crystal	symmetry	functional	DOS within ~0.4 eV of E_F [states/eV per atom]
CaPd5Se	P4/mmm, no. 123	PBE	0.368